Relaxed structures from a DFT study of these cases:
- an N dangling bond (backed by two Si) with O in place of the N near the interface of Si2N2O on Si(001)
- an N dangling bond (backed by two Si) near the interface of Si2N2O on Si(001)

They can include metastable forms and reference structures, such as a clean host or a free molecule. Learned potentials proposed many of the starting structures, and made any amorphous part.

A periodic cell (H7N49O26Si161), relaxed in r2SCAN:
243
Lattice="11.5491 0 0 0 11.5491 0 -0.0578 0.2343 28.0609" pbc="T T T"
O 7.357 7.468 0.102
N 11.327 0.233 0.168
N 3.502 3.334 0.356
Si 9.493 3.911 0.713
Si 6.539 11.484 0.669
Si 1.383 0.335 0.891
Si 5.102 3.7 0.918
Si 5.894 7.627 0.863
Si 1.368 7.767 0.904
Si 9.701 0.099 0.983
Si 10.48 7.807 0.988
Si 2.075 4.024 1.136
Si 1.9 9.808 2.035
Si 5.816 1.811 2.101
Si 9.623 5.87 2.076
Si 5.964 9.643 2.094
Si 9.527 2.064 2.247
Si 5.586 5.709 2.185
Si 9.759 9.674 2.248
Si 1.673 2.088 2.409
Si 1.923 5.981 2.363
Si 7.645 5.815 3.444
Si 3.9 9.758 3.374
Si 3.808 1.919 3.481
Si 7.625 1.991 3.588
Si 11.474 5.777 3.596
Si 7.787 9.619 3.566
Si 0.094 9.749 3.613
Si 11.36 2.044 3.739
Si 3.827 5.929 3.688
Si 3.83 0.047 4.881
Si 3.833 3.882 4.867
Si 7.671 3.939 4.894
Si 7.683 7.705 4.911
Si 11.534 7.767 4.915
Si 3.867 7.898 4.912
Si 7.699 11.583 4.908
Si 11.512 0.077 5.009
Si 11.476 3.949 5.047
Si 5.743 3.94 6.248
Si 1.927 0.074 6.292
Si 5.757 0.064 6.253
Si 1.928 3.897 6.269
Si 9.541 3.938 6.335
Si 1.925 7.788 6.27
Si 5.768 7.806 6.298
Si 9.604 7.752 6.296
Si 9.579 11.598 6.332
Si 1.923 2 7.649
Si 5.761 2.013 7.607
Si 1.94 5.83 7.61
Si 5.735 5.845 7.636
Si 9.581 1.998 7.665
Si 9.587 5.843 7.689
Si 1.899 9.702 7.654
Si 5.761 9.728 7.663
Si 9.576 9.679 7.684
Si -0.019 2.004 8.995
Si 3.847 2.027 8.993
Si 7.656 2.01 9.013
Si 0.011 5.804 8.981
Si 3.822 5.822 9.014
Si 7.649 5.838 9.027
Si -0.019 9.695 9.02
Si 3.828 9.719 9.021
Si 7.657 9.726 9.054
Si 0.005 7.726 10.321
Si 3.824 7.759 10.333
Si -0.017 0.098 10.364
Si 3.834 0.132 10.369
Si 7.658 0.123 10.408
Si -0.004 3.903 10.397
Si 3.817 3.908 10.418
Si 7.66 3.906 10.413
Si 7.643 7.769 10.358
Si 9.613 7.734 11.634
Si 9.614 0.113 11.726
Si 1.911 0.171 11.729
Si 5.72 7.729 11.71
Si 1.916 7.763 11.697
Si 5.726 0.132 11.775
Si 1.893 3.903 11.817
Si 5.734 3.885 11.793
Si 9.612 3.898 11.762
Si 9.628 9.662 12.944
Si 1.907 9.747 12.957
Si 5.696 9.68 12.99
Si 5.745 5.82 13.117
Si 1.921 5.875 13.12
Si 9.574 5.864 13.056
Si 9.656 1.987 13.179
Si 1.884 2.006 13.271
Si 5.718 2.015 13.258
Si 7.673 9.552 14.204
Si 3.774 9.702 14.344
Si 0 9.834 14.28
Si 11.488 5.998 14.391
Si 7.733 1.941 14.527
Si 3.851 5.806 14.515
Si 7.677 5.78 14.467
Si 3.787 1.995 14.715
Si 11.507 2.053 14.702
Si 7.664 11.372 15.598
Si 3.776 7.807 15.728
Si 7.603 7.756 15.726
Si -0.024 8.004 15.665
Si 7.81 3.89 15.901
Si -0.024 4.209 15.867
Si 3.797 11.449 15.912
Si 11.436 11.5 15.943
Si 3.801 4.013 16.098
Si 9.558 8.226 16.914
Si 5.848 10.701 16.895
Si 1.847 7.875 17.083
Si 5.658 8.186 17.058
Si 5.896 3.678 17.234
Si 9.367 11.118 17.175
Si 9.701 4.429 17.345
Si 1.785 4.653 17.331
Si 1.825 11.114 17.256
O 9.297 1.01 18.006
N 1.667 6.315 18.032
N 1.898 9.454 17.979
N 9.098 9.589 18.064
N 6.093 2.2 18.266
H 10.062 3.356 18.293
O 5.383 7.273 18.432
O 1.488 3.512 18.493
Si 9.727 6.607 18.491
N 1.932 0.667 18.602
N 6.343 4.702 18.623
Si 6.16 0.5 18.727
O 8.289 7.224 19.103
Si 1.732 2.212 19.419
Si 5.558 5.99 19.44
Si 8.86 1.454 19.491
Si 6.661 3.27 19.506
Si 8.296 8.836 19.495
N 4.86 11.214 19.605
Si 3.319 0.348 19.708
Si 1.094 6.559 19.685
N 10.985 7.04 19.663
Si 1.646 9.461 19.683
N 7.507 0.471 19.874
O 6.81 9.368 19.911
N 3.381 2.059 19.955
N 8.255 3.01 19.974
N 4.138 5.152 19.995
O 0.064 9.656 20.022
N 2.088 7.916 20.339
O 10.135 1.163 20.449
N 2.514 10.634 20.6
Si 4.131 3.421 20.653
Si 10.839 8.409 20.731
Si 5.513 10.004 20.742
O 5.722 3.123 20.841
N 1.343 5.314 20.774
O 6.311 6.488 20.834
N 0.815 2.489 20.939
N 9.216 8.775 20.95
Si 3.009 5.479 21.228
N 4.727 8.584 21.423
Si 7.5 0.332 21.592
Si 10.854 2.066 21.594
Si 8.439 3.266 21.69
O 10.052 3.493 21.792
Si 1.348 3.905 21.782
Si 3.075 8.129 21.803
N 3.065 3.884 21.863
N 6.032 11.128 21.983
H 7.696 4.435 22.135
Si 5.921 7.447 22.099
O -0.023 8.211 22.191
Si 2.421 10.779 22.276
N 8.721 10.973 22.338
N 8.042 1.766 22.49
N 3.05 6.581 22.512
Si 8.677 9.29 22.492
O 3.614 11.735 22.703
N 7.154 8.495 22.753
O 1.074 11.42 22.844
N 2.598 9.261 22.985
Si 5.133 0.323 23.21
N 10.756 1.421 23.218
Si 9.141 0.713 23.41
N 5.172 2.034 23.378
H 6.051 2.532 23.414
N 0.81 4.263 23.432
N 5.381 6.385 23.459
H 6.736 8.885 23.599
Si 11.099 8.078 23.752
Si 0.815 1.082 23.892
O 7.946 6.068 23.859
N 10.534 6.5 23.932
N 9.73 9.123 23.922
N 2.202 2.122 23.956
Si 3.775 5.974 23.984
Si 3.877 2.606 24.296
N 3.497 4.314 24.436
Si 11.317 5.102 24.419
Si 6.525 5.969 24.607
Si 2.201 9.362 24.642
Si 1.892 3.676 24.665
Si 9.209 5.944 24.816
N 0.881 8.222 24.847
N 5.398 11.352 24.808
H 1.795 10.701 24.948
N 8.518 11.564 24.905
N 9.871 4.353 25.009
H 5.211 10.406 25.114
O 6.551 4.466 25.219
Si 9.203 10.034 25.287
N 3.209 6.785 25.404
O 0.569 0.714 25.456
O 3.462 9.297 25.736
O 6.432 7.108 25.776
N 0.667 5.536 25.871
Si 1.513 6.985 25.873
N 4.126 2.074 25.966
Si 5.414 0.968 26.065
N 6.858 1.952 26.14
O 8.075 9.191 26.117
O 8.918 6.685 26.236
N 9.791 1.739 26.32
N 1.631 3.242 26.332
O 10.413 10.491 26.285
Si 8.254 0.981 26.366
Si 9.759 3.434 26.44
Si 10.976 0.479 26.543
Si 6.872 3.621 26.592
Si 7.699 7.701 26.603
Si 3.554 7.942 26.647
Si 2.941 2.434 27.141
Si 0.794 4.422 27.254
N 8.366 3.882 27.359
N 1.992 7.67 27.39
O 5.447 11.65 27.454
O 5.78 4.236 27.574
H 10.02 8.185 27.637
N 10.785 3.984 27.691
O 4.717 8.021 27.731
O 2.407 1.014 27.787
N 8.14 0.288 28.003

A periodic cell (H7N49O26Si161, charge +1, net moment 1 μB), relaxed in r2SCAN:
243
Lattice="11.5491 0 0 0 11.5491 0 -0.0578 0.2343 28.0609" pbc="T T T"
O 7.359 7.469 0.103
N 11.326 0.234 0.17
N 3.499 3.335 0.359
Si 9.492 3.913 0.709
Si 6.541 11.485 0.665
Si 1.381 0.337 0.889
Si 5.098 3.698 0.918
Si 5.895 7.627 0.86
Si 1.369 7.767 0.901
Si 9.702 0.1 0.98
Si 10.479 7.808 0.989
Si 2.073 4.027 1.132
Si 1.9 9.808 2.04
Si 5.814 1.809 2.109
Si 9.624 5.87 2.079
Si 5.963 9.643 2.096
Si 9.527 2.068 2.25
Si 5.59 5.709 2.188
Si 9.76 9.674 2.251
Si 1.675 2.092 2.413
Si 1.923 5.982 2.365
Si 7.647 5.814 3.445
Si 3.9 9.759 3.374
Si 3.808 1.915 3.485
Si 7.626 1.989 3.589
Si 11.474 5.779 3.596
Si 7.787 9.621 3.565
Si 0.095 9.751 3.615
Si 11.362 2.043 3.74
Si 3.829 5.928 3.687
Si 3.832 0.045 4.887
Si 3.833 3.882 4.873
Si 7.67 3.939 4.9
Si 7.684 7.705 4.912
Si 11.534 7.767 4.919
Si 3.867 7.897 4.914
Si 7.699 11.581 4.913
Si 11.514 0.078 5.015
Si 11.478 3.951 5.051
Si 1.929 0.074 6.296
Si 5.759 0.064 6.257
Si 1.929 3.895 6.274
Si 5.744 3.937 6.252
Si 9.542 3.936 6.337
Si 1.926 7.788 6.271
Si 5.77 7.806 6.297
Si 9.604 7.753 6.296
Si 9.579 11.598 6.335
Si 5.76 2.011 7.614
Si 1.939 5.831 7.614
Si 5.735 5.845 7.638
Si 1.923 1.997 7.655
Si 9.582 1.996 7.669
Si 9.588 5.844 7.689
Si 1.901 9.7 7.657
Si 5.763 9.726 7.665
Si 9.578 9.679 7.686
Si -0.018 2.004 8.997
Si 3.849 2.025 8.998
Si 7.657 2.01 9.016
Si 0.01 5.802 8.982
Si 3.824 5.82 9.015
Si 7.65 5.835 9.027
Si -0.018 9.695 9.02
Si 3.83 9.719 9.021
Si 7.659 9.725 9.054
Si 0.005 7.726 10.319
Si 3.825 7.759 10.333
Si -0.016 0.097 10.363
Si 3.835 0.127 10.369
Si 7.66 0.12 10.409
Si -0.005 3.903 10.396
Si 3.816 3.907 10.418
Si 7.66 3.906 10.414
Si 7.645 7.768 10.356
Si 9.615 7.73 11.635
Si 9.616 0.111 11.726
Si 1.912 0.172 11.728
Si 5.723 7.726 11.71
Si 1.916 7.762 11.694
Si 5.728 0.131 11.776
Si 1.893 3.904 11.816
Si 5.733 3.884 11.794
Si 9.613 3.896 11.761
Si 9.627 9.66 12.942
Si 1.906 9.746 12.951
Si 5.698 9.678 12.989
Si 5.746 5.818 13.116
Si 1.92 5.875 13.116
Si 9.573 5.862 13.054
Si 9.654 1.988 13.176
Si 1.884 2.007 13.267
Si 5.716 2.012 13.256
Si 7.677 9.547 14.208
Si 3.771 9.7 14.342
Si 0.002 9.835 14.28
Si 11.489 5.997 14.39
Si 7.733 1.94 14.527
Si 3.849 5.806 14.514
Si 7.678 5.776 14.468
Si 3.785 1.997 14.714
Si 11.508 2.055 14.701
Si 7.658 11.373 15.595
Si 3.774 7.806 15.724
Si 7.599 7.75 15.727
Si -0.029 8.003 15.662
Si 7.809 3.888 15.901
Si -0.026 4.209 15.865
Si 3.796 11.449 15.906
Si 11.433 11.504 15.937
Si 3.801 4.013 16.095
Si 9.556 8.226 16.914
Si 5.844 10.7 16.897
Si 1.845 7.874 17.086
Si 5.654 8.184 17.06
Si 5.894 3.677 17.238
Si 9.365 11.117 17.179
Si 9.7 4.429 17.346
Si 1.784 4.656 17.334
Si 1.821 11.114 17.26
O 9.294 1.009 18.002
N 1.666 6.317 18.03
N 1.893 9.454 17.975
N 9.095 9.587 18.059
N 6.094 2.2 18.264
H 10.067 3.356 18.292
O 5.381 7.272 18.43
O 1.487 3.511 18.488
Si 9.727 6.606 18.496
N 1.931 0.668 18.599
N 6.343 4.702 18.621
Si 6.16 0.502 18.731
O 8.288 7.224 19.099
Si 1.731 2.213 19.42
Si 5.558 5.989 19.442
Si 8.861 1.454 19.492
Si 6.663 3.27 19.507
Si 8.293 8.835 19.498
N 4.859 11.212 19.6
Si 3.319 0.348 19.708
Si 1.094 6.56 19.689
N 10.985 7.04 19.662
Si 1.644 9.462 19.685
N 7.507 0.471 19.872
N 3.382 2.059 19.95
O 6.807 9.369 19.904
N 8.258 3.011 19.971
N 4.138 5.15 19.993
O 0.061 9.655 20.015
N 2.088 7.917 20.337
O 10.138 1.161 20.445
N 2.512 10.635 20.599
Si 4.132 3.419 20.654
Si 10.838 8.41 20.731
Si 5.512 10.002 20.742
O 5.723 3.121 20.84
N 1.344 5.313 20.773
O 6.312 6.489 20.832
N 0.816 2.488 20.937
N 9.214 8.774 20.949
Si 3.01 5.477 21.228
N 4.727 8.582 21.421
Si 7.5 0.332 21.591
Si 10.855 2.064 21.593
Si 8.442 3.268 21.689
O 10.055 3.493 21.789
Si 1.348 3.904 21.782
Si 3.075 8.128 21.804
N 3.065 3.882 21.863
N 6.031 11.129 21.98
H 7.699 4.437 22.131
Si 5.921 7.447 22.1
O -0.023 8.213 22.19
Si 2.421 10.779 22.275
N 8.721 10.973 22.337
N 8.044 1.767 22.487
N 3.049 6.58 22.511
Si 8.677 9.29 22.493
O 3.615 11.736 22.7
N 7.152 8.499 22.751
O 1.074 11.419 22.843
N 2.599 9.261 22.985
Si 5.133 0.322 23.209
N 10.757 1.421 23.217
Si 9.142 0.714 23.408
N 5.174 2.034 23.379
H 6.052 2.534 23.408
N 0.809 4.262 23.431
N 5.38 6.386 23.459
H 6.728 8.899 23.59
Si 11.1 8.08 23.751
Si 0.816 1.081 23.891
O 7.945 6.07 23.86
N 10.535 6.501 23.93
N 9.73 9.123 23.923
N 2.203 2.121 23.956
Si 3.775 5.973 23.983
Si 3.878 2.607 24.294
N 3.497 4.313 24.435
Si 11.317 5.103 24.416
Si 6.524 5.97 24.607
Si 2.203 9.365 24.641
Si 1.892 3.675 24.662
Si 9.209 5.948 24.816
N 0.882 8.226 24.847
N 5.398 11.351 24.808
H 1.802 10.705 24.948
N 8.52 11.565 24.904
N 9.87 4.355 25.009
H 5.205 10.405 25.115
O 6.549 4.468 25.222
Si 9.203 10.034 25.287
N 3.208 6.784 25.405
O 0.569 0.714 25.456
O 3.463 9.296 25.738
O 6.431 7.108 25.779
N 0.664 5.539 25.871
Si 1.512 6.987 25.87
N 4.127 2.075 25.966
Si 5.413 0.969 26.062
N 6.859 1.951 26.141
O 8.074 9.195 26.12
O 8.919 6.688 26.237
N 9.791 1.741 26.324
N 1.631 3.244 26.332
O 10.41 10.492 26.291
Si 8.255 0.982 26.362
Si 9.758 3.437 26.437
Si 10.975 0.48 26.541
Si 6.872 3.621 26.591
Si 7.698 7.703 26.601
Si 3.556 7.941 26.645
Si 2.94 2.436 27.137
Si 0.793 4.425 27.249
N 8.366 3.884 27.36
N 1.992 7.671 27.39
O 5.446 11.652 27.455
O 5.781 4.23 27.579
H 10.017 8.184 27.639
N 10.785 3.983 27.692
O 4.715 8.019 27.735
O 2.408 1.018 27.792
N 8.142 0.29 28.006

A periodic cell (H7N49O26Si161, charge +1, net moment 1 μB), relaxed in r2SCAN:
243
Lattice="11.5491 0 0 0 11.5491 0 -0.0578 0.2343 28.0609" pbc="T T T"
O 7.347 7.453 0.092
N 11.329 0.214 0.18
N 3.505 3.322 0.375
Si 9.494 3.905 0.724
Si 6.538 11.47 0.686
Si 1.386 0.316 0.908
Si 5.107 3.692 0.929
Si 5.885 7.626 0.859
Si 1.351 7.758 0.898
Si 9.704 0.086 1.001
Si 10.464 7.799 0.993
Si 2.078 4.011 1.156
Si 1.892 9.79 2.044
Si 5.812 1.8 2.111
Si 9.609 5.863 2.083
Si 5.959 9.631 2.105
Si 5.574 5.707 2.184
Si 9.522 2.055 2.256
Si 9.749 9.663 2.262
Si 1.666 2.073 2.422
Si 1.911 5.976 2.364
Si 7.628 5.805 3.45
Si 3.89 9.745 3.381
Si 3.802 1.907 3.491
Si 7.618 1.979 3.598
Si 11.46 5.769 3.597
Si 7.776 9.609 3.58
Si 0.085 9.737 3.622
Si 11.351 2.034 3.749
Si 3.815 5.921 3.691
Si 3.817 3.873 4.872
Si 7.649 3.928 4.904
Si 7.667 7.693 4.917
Si 11.517 7.756 4.918
Si 3.853 7.887 4.918
Si 3.815 11.583 4.889
Si 7.682 11.573 4.921
Si 11.496 0.066 5.017
Si 11.457 3.942 5.05
Si 1.909 0.064 6.3
Si 1.907 3.892 6.269
Si 5.719 3.924 6.263
Si 9.522 3.929 6.34
Si 9.587 7.74 6.299
Si 1.906 7.779 6.269
Si 5.752 7.792 6.303
Si 5.737 11.6 6.268
Si 9.562 11.586 6.342
Si 1.892 1.995 7.649
Si 5.726 1.995 7.631
Si 1.913 5.825 7.608
Si 5.71 5.835 7.642
Si 9.556 1.988 7.671
Si 9.564 5.834 7.692
Si 1.876 9.687 7.656
Si 5.74 9.71 7.671
Si 9.556 9.664 7.689
Si 3.796 2.015 9.011
Si 7.633 1.997 9.024
Si 11.505 1.994 9.001
Si -0.013 5.798 8.982
Si 3.79 5.819 9.011
Si 7.626 5.829 9.028
Si 3.803 9.697 9.023
Si 11.508 9.675 9.025
Si 7.637 9.708 9.06
Si -0.022 7.71 10.335
Si 3.786 7.743 10.347
Si 3.771 0.102 10.37
Si 7.635 0.104 10.414
Si 3.772 3.917 10.415
Si 7.635 3.901 10.415
Si 11.517 3.899 10.396
Si 7.62 7.753 10.367
Si 11.504 11.63 10.361
Si 5.675 0.144 11.742
Si 1.881 7.736 11.723
Si 5.69 7.723 11.711
Si 9.587 7.713 11.651
Si 9.597 11.634 11.731
Si 1.855 0.097 11.759
Si 1.855 3.904 11.826
Si 5.694 3.908 11.774
Si 9.589 3.898 11.762
Si 5.608 9.7 12.945
Si 9.602 9.636 12.966
Si 1.783 9.676 13.04
Si 5.722 5.821 13.132
Si 9.561 5.852 13.084
Si 1.888 1.975 13.225
Si 5.677 2.036 13.213
Si 9.649 1.976 13.153
Si 1.865 5.865 13.166
Si 7.592 9.626 14.121
Si 3.712 9.691 14.337
Si 11.427 9.638 14.445
Si 7.696 2.004 14.453
Si 3.824 5.788 14.527
Si 7.663 5.797 14.49
Si 11.437 5.969 14.477
Si -0.012 1.993 14.634
Si 3.774 1.995 14.693
Si 7.59 11.457 15.508
Si 7.377 7.846 15.612
Si 3.655 7.798 15.712
Si 0.072 4.088 15.822
Si 7.855 3.889 15.907
Si 3.754 11.457 15.888
Si 11.452 11.484 15.902
Si 11.219 7.817 16.029
Si 3.837 3.984 16.11
Si 5.805 10.671 16.817
Si 5.527 8.174 17.03
Si 9.355 11.334 17.007
Si 1.769 7.858 17.102
Si 9.05 8.424 17.077
Si 5.953 3.641 17.233
Si 9.839 4.285 17.291
Si 1.84 4.637 17.34
Si 1.813 11.113 17.266
O 9.282 1.158 17.938
N 1.922 9.453 17.981
N 8.96 9.916 18.028
N 1.741 6.288 18.068
Si 10.259 6.473 18.197
N 6.145 2.129 18.286
O 8.822 7.278 18.259
H 10.137 3.342 18.39
O 5.42 7.22 18.392
O 1.484 3.527 18.513
Si 6.139 0.432 18.646
N 1.933 0.681 18.604
N 6.368 4.644 18.649
Si 1.734 2.227 19.426
Si 5.591 5.967 19.434
Si 8.954 1.415 19.482
Si 6.655 3.212 19.525
N 11.091 7.057 19.604
Si 8.265 9.877 19.611
N 4.873 11.258 19.619
Si 3.319 0.379 19.703
Si 1.196 6.569 19.727
Si 1.679 9.467 19.683
N 3.386 2.082 19.947
O 6.735 9.395 19.913
N 7.758 11.702 19.853
N 8.211 2.85 20.024
N 4.186 5.146 20.039
O 0.086 9.674 19.973
O 10.226 1.137 20.431
N 2.141 7.938 20.361
Si 10.782 8.444 20.612
N 2.541 10.649 20.596
Si 4.147 3.415 20.678
N 1.392 5.321 20.813
O 6.384 6.521 20.78
N 9.175 8.975 20.786
Si 5.469 10.036 20.771
O 5.728 3.067 20.859
N 0.846 2.501 20.957
Si 3.057 5.475 21.275
N 4.75 8.596 21.458
Si 10.893 2.062 21.607
Si 7.55 0.319 21.666
Si 8.447 3.231 21.71
O 10.053 3.473 21.762
Si 1.387 3.904 21.811
Si 3.099 8.139 21.833
N 3.103 3.879 21.901
N 6.052 11.177 21.978
H 7.696 4.414 22.1
Si 5.969 7.444 22.073
O 11.391 8.176 22.103
Si 2.435 10.802 22.273
N 8.77 10.971 22.386
N 8.067 1.75 22.529
N 3.07 6.595 22.54
Si 8.723 9.282 22.468
O 3.644 0.195 22.689
N 7.229 8.452 22.729
O 1.099 11.465 22.834
N 2.58 9.282 22.978
Si 5.147 0.352 23.231
N 10.779 1.436 23.236
N 5.187 2.057 23.407
N 0.827 4.246 23.44
N 5.414 6.371 23.432
Si 9.186 0.713 23.466
H 6.067 2.545 23.496
Si 11.095 8.039 23.705
H 6.941 8.646 23.689
Si 0.847 1.102 23.917
O 7.962 6.025 23.851
N 10.538 6.466 23.921
N 9.748 9.101 23.909
N 2.227 2.138 23.981
Si 3.806 5.986 24.004
Si 3.891 2.622 24.334
Si 11.327 5.077 24.419
N 3.513 4.33 24.468
Si 6.541 5.939 24.597
Si 2.17 9.357 24.636
Si 1.905 3.698 24.706
Si 9.219 5.914 24.818
N 0.888 8.172 24.789
N 5.412 11.353 24.812
H 1.694 10.668 24.947
N 8.536 11.547 24.927
N 9.886 4.326 25.012
H 5.248 10.398 25.1
O 6.553 4.443 25.22
Si 9.227 10.011 25.288
N 3.233 6.804 25.408
O 0.582 0.724 25.471
O 6.45 7.096 25.75
O 3.427 9.322 25.731
N 0.71 5.498 25.852
Si 1.528 6.967 25.855
N 4.14 2.068 25.992
Si 5.422 0.957 26.085
N 6.869 1.936 26.149
O 8.095 9.164 26.102
O 8.925 6.659 26.233
N 9.8 1.723 26.329
O 10.447 10.47 26.271
Si 8.262 0.965 26.394
N 1.642 3.221 26.358
Si 9.768 3.419 26.452
Si 10.989 0.465 26.557
Si 6.877 3.606 26.604
Si 7.708 7.679 26.601
Si 3.542 7.971 26.65
Si 2.949 2.416 27.17
Si 0.805 4.406 27.273
N 8.373 3.87 27.363
N 1.974 7.677 27.373
O 5.455 11.627 27.461
O 5.783 4.223 27.579
H 9.998 8.182 27.644
N 10.789 3.985 27.697
O 4.715 8.05 27.72
O 2.417 0.993 27.805
N 8.144 0.271 28.018

A periodic cell (H7N49O26Si161, charge +2), relaxed in r2SCAN:
243
Lattice="11.5491 0 0 0 11.5491 0 -0.0578 0.2343 28.0609" pbc="T T T"
O 7.36 7.47 0.104
N 11.327 0.235 0.172
N 3.497 3.337 0.361
Si 9.492 3.914 0.704
Si 6.545 11.485 0.66
Si 1.381 0.338 0.886
Si 5.095 3.697 0.918
Si 5.897 7.627 0.856
Si 1.37 7.767 0.897
Si 9.704 0.102 0.977
Si 10.478 7.81 0.989
Si 2.07 4.029 1.129
Si 1.901 9.807 2.044
Si 5.811 1.808 2.118
Si 9.624 5.87 2.081
Si 5.962 9.643 2.1
Si 5.593 5.709 2.192
Si 9.527 2.071 2.253
Si 9.761 9.674 2.255
Si 1.678 2.095 2.418
Si 1.924 5.983 2.367
Si 7.649 5.813 3.446
Si 3.901 9.76 3.374
Si 3.808 1.912 3.489
Si 7.627 1.988 3.591
Si 11.474 5.78 3.597
Si 7.787 9.623 3.565
Si 0.097 9.752 3.616
Si 11.363 2.041 3.741
Si 3.83 5.926 3.687
Si 3.834 0.042 4.894
Si 3.832 3.882 4.879
Si 7.669 3.94 4.905
Si 7.686 7.705 4.913
Si 11.534 7.767 4.923
Si 3.866 7.896 4.917
Si 7.7 11.58 4.918
Si 11.516 0.077 5.021
Si 11.479 3.953 5.055
Si 1.931 0.073 6.3
Si 5.761 0.064 6.261
Si 1.93 3.893 6.279
Si 5.745 3.934 6.255
Si 9.542 3.933 6.339
Si 1.926 7.787 6.272
Si 5.771 7.806 6.295
Si 9.604 7.755 6.297
Si 9.58 11.598 6.338
Si 5.76 2.009 7.619
Si 1.938 5.833 7.618
Si 5.736 5.846 7.639
Si 1.924 1.994 7.66
Si 9.583 1.995 7.673
Si 9.588 5.845 7.689
Si 1.902 9.698 7.659
Si 5.764 9.724 7.666
Si 9.58 9.679 7.688
Si -0.018 2.003 8.999
Si 3.851 2.024 9.002
Si 7.658 2.009 9.019
Si 0.009 5.801 8.982
Si 3.826 5.818 9.016
Si 7.65 5.832 9.026
Si -0.018 9.695 9.02
Si 3.832 9.718 9.021
Si 7.661 9.724 9.054
Si 0.005 7.727 10.318
Si 3.826 7.76 10.332
Si -0.015 0.095 10.363
Si 3.835 0.123 10.37
Si 7.66 0.118 10.409
Si -0.006 3.903 10.396
Si 3.815 3.906 10.418
Si 7.66 3.907 10.414
Si 7.647 7.768 10.355
Si 9.615 7.727 11.635
Si 9.617 0.11 11.727
Si 1.913 0.173 11.726
Si 5.726 7.723 11.71
Si 1.915 7.761 11.691
Si 5.729 0.13 11.777
Si 1.891 3.904 11.814
Si 5.733 3.883 11.794
Si 9.614 3.895 11.76
Si 1.905 9.746 12.944
Si 9.626 9.658 12.94
Si 5.699 9.676 12.989
Si 5.746 5.817 13.115
Si 1.919 5.874 13.112
Si 9.571 5.86 13.053
Si 9.652 1.988 13.173
Si 1.883 2.008 13.263
Si 5.714 2.01 13.254
Si 7.68 9.543 14.213
Si 3.767 9.699 14.341
Si 0.005 9.836 14.28
Si 11.49 5.996 14.389
Si 7.732 1.94 14.528
Si 3.846 5.806 14.512
Si 7.679 5.771 14.469
Si 3.782 1.999 14.714
Si 11.508 2.058 14.7
Si 7.652 11.374 15.591
Si 7.596 7.744 15.729
Si 3.771 7.806 15.721
Si 11.514 8.002 15.658
Si 7.807 3.886 15.902
Si -0.029 4.209 15.862
Si 3.795 11.45 15.9
Si 11.429 11.508 15.93
Si 3.8 4.014 16.092
Si 9.555 8.226 16.915
Si 5.84 10.699 16.899
Si 1.843 7.874 17.088
Si 5.649 8.182 17.062
Si 5.891 3.675 17.243
Si 9.363 11.117 17.183
Si 9.699 4.429 17.348
Si 1.783 4.659 17.337
Si 1.816 11.114 17.263
O 9.291 1.009 18
N 1.664 6.32 18.028
N 1.887 9.454 17.971
N 9.091 9.586 18.054
N 6.094 2.2 18.263
H 10.074 3.356 18.291
O 5.378 7.27 18.428
O 1.487 3.511 18.485
Si 9.726 6.604 18.5
N 1.929 0.668 18.596
N 6.343 4.702 18.619
Si 6.16 0.504 18.734
O 8.286 7.224 19.094
Si 1.731 2.214 19.421
Si 5.557 5.988 19.444
Si 8.861 1.454 19.493
Si 6.665 3.27 19.508
Si 8.29 8.833 19.501
N 4.859 11.21 19.597
Si 3.319 0.348 19.709
Si 1.094 6.562 19.693
N 10.984 7.039 19.661
Si 1.641 9.463 19.686
N 7.508 0.47 19.87
N 3.382 2.059 19.945
O 6.805 9.369 19.898
N 8.259 3.012 19.969
N 4.138 5.148 19.991
O 0.057 9.655 20.009
N 2.087 7.918 20.336
O 10.14 1.16 20.441
N 2.509 10.636 20.596
Si 4.132 3.418 20.653
Si 10.836 8.411 20.732
Si 5.511 10.001 20.742
O 5.723 3.119 20.838
N 1.345 5.312 20.771
O 6.314 6.489 20.831
N 0.817 2.488 20.935
N 9.212 8.773 20.949
Si 3.011 5.475 21.229
N 4.727 8.581 21.418
Si 7.5 0.332 21.591
Si 10.855 2.063 21.591
Si 8.444 3.269 21.689
O 10.057 3.492 21.786
Si 1.347 3.904 21.782
Si 3.076 8.128 21.804
N 3.065 3.88 21.862
N 6.031 11.128 21.978
H 7.699 4.439 22.129
Si 5.921 7.446 22.1
O -0.022 8.217 22.189
Si 2.422 10.78 22.274
N 8.722 10.973 22.336
N 8.046 1.767 22.484
N 3.049 6.58 22.51
Si 8.675 9.29 22.495
O 3.616 0.191 22.691
N 7.151 8.499 22.749
O 1.074 11.417 22.843
N 2.602 9.262 22.984
Si 5.133 0.323 23.206
N 10.758 1.42 23.216
Si 9.144 0.714 23.405
N 5.177 2.033 23.379
H 6.056 2.533 23.409
N 0.81 4.262 23.431
N 5.38 6.387 23.459
H 6.725 8.901 23.586
Si 11.101 8.082 23.751
Si 0.817 1.08 23.89
O 7.944 6.072 23.862
N 10.535 6.503 23.929
N 9.73 9.123 23.924
N 2.205 2.12 23.955
Si 3.775 5.973 23.983
Si 3.88 2.608 24.292
N 3.498 4.313 24.434
Si 11.317 5.104 24.415
Si 6.524 5.972 24.608
Si 2.205 9.367 24.641
Si 1.894 3.674 24.658
Si 9.21 5.951 24.815
N 0.883 8.23 24.846
N 5.395 11.35 24.806
H 1.81 10.71 24.947
N 8.522 11.565 24.904
N 9.871 4.356 25.009
H 5.202 10.405 25.113
O 6.547 4.47 25.224
Si 9.204 10.033 25.288
N 3.207 6.782 25.406
O 0.571 0.715 25.456
O 3.465 9.296 25.739
O 6.43 7.109 25.781
N 0.66 5.544 25.873
Si 1.51 6.989 25.869
N 4.128 2.077 25.966
Si 5.413 0.969 26.06
N 6.86 1.951 26.143
O 8.075 9.197 26.125
O 8.921 6.69 26.238
N 9.792 1.741 26.327
N 1.632 3.247 26.331
O 10.409 10.493 26.295
Si 8.257 0.983 26.357
Si 9.76 3.438 26.435
Si 10.976 0.48 26.538
Si 6.872 3.621 26.59
Si 7.699 7.704 26.6
Si 3.557 7.94 26.644
Si 2.941 2.438 27.133
Si 0.792 4.428 27.244
N 8.367 3.885 27.36
N 1.992 7.673 27.391
O 5.447 11.656 27.457
O 5.783 4.225 27.584
H 10.015 8.184 27.64
N 10.787 3.982 27.694
O 4.713 8.018 27.739
O 2.41 1.023 27.796
N 8.144 0.291 28.01
